Calculations on a Bi atom occupying a Nb lattice site (Bi_Nb) in C₅Mo₃NNb₃ (P31m) (11.1% Bi) with r2SCAN meta-GGA yield a density of states N(E) averaged over approximately E_F ± 0.4 eV of 0.427 states/eV per atom.
With DFT (PBE), we obtain for a Cu atom occupying a Zn lattice site (Cu_Zn) in P₂SiZn (P3m1) (25% Cu) (remark: doubtful: the k-mesh, or the interpolation on it, may be too coarse) a density of states N(E) averaged over approximately E_F ± 0.4 eV of 0.220 states/eV per atom.
Calculations on a sheet of CuI₂O₂Sr₂ with DFT (PBE) yield a density of states N(E) averaged over approximately E_F ± 0.4 eV of 0.188 states/eV per atom.
Calculations on a Nb atom occupying a vanadium lattice site (Nb_V) in C₄Ti₂VZr (Pmmm) (1 in 4) with DFT (PBE) yield a density of states N(E) averaged over approximately E_F ± 0.4 eV of 0.313 states/eV per atom.